CdPbPSb [I212121] by OFR2 => density of states within about 0.2 eV of the Fermi energy 0.095 states/eV per atom
BaCa2CdMgZn2 [R3m, rhombohedral] by DFT-r2SCAN => density of states within about 0.2 eV of the Fermi energy 0.825 states/eV per atom, G_Hill 10.07 GPa, E_Hill 26.56 GPa, second-order elastic constant C11 51.66 GPa, second-order elastic constant C12 21.73 GPa, second-order elastic constant C13 17.85 GPa
HfO6TaZr [I4mm, tetragonal] by DFT-r2SCAN => formation enthalpy -3.37 eV atom⁻¹
C4H7BrClNS2 [Cc], at 2 GPa by r2SCAN+D3(BJ) => calculated band gap 2.46 eV
B4Fe3Mn [Pmm2, orthorhombic] by HISS => density of states within about 0.2 eV of the Fermi energy 0.190 states/eV per atom, near-E_F spin polarization -34.02 %, largest on-site spin moment 3.048 Bohr magnetons
AlNi7 [I4/mmm, tetragonal] by DFT-PBEsol => density of states within about 0.2 eV of the Fermi energy 1.277 states/eV per atom, near-E_F spin polarization -68.16 %, largest on-site spin moment 0.476 Bohr magnetons
Be8HfTa3 [Fmmm] by DFT (LDA) => density of states within about 0.4 eV of the Fermi energy 0.366 states/eV per atom
CuAuSn8 [C222], +0.8% biaxial strain in the (010) plane by DFT-r2SCAN => calculated band gap 0.00 eV